Simulation summary

Compound, Space group, Method, Remark, Result
SO, P1, r²SCAN+rVV10, -, magnetic moment 0.00 μB per atom
CuMn₃KAs₃, P4mm, r2SCAN, -, density 4.85 g/cm³; energy above competing phases 53 meV/atom; cohesive energy 3.33 eV/atom; states at Fermi level 0.28 per eV per atom
CoBiBa₂O₅, Pbcm, r²SCAN+U, -, magnetic moment 0.00 μB per atom
SrNb2, Pmma, r2SCAN, the magnetic order is undecided, largest atomic moment 0.07 μB; magnetisation 0.01 T
CuLa₃O₅, P2₁/m, r²SCAN+rVV10, -, volume 17.2 Å³ per atom
Zn₂CdS₃, Cc, r2SCAN, -, bulk modulus 72 GPa
Cu₂Mn₆MgBa₃As₆Te₂, P3m1, r2SCAN, -, volume 24.2 Å³ per atom
Sr3Ag2Hg2P4, P-3m1, r²SCAN+rVV10, -, shear modulus 33 GPa; Young's modulus 84 GPa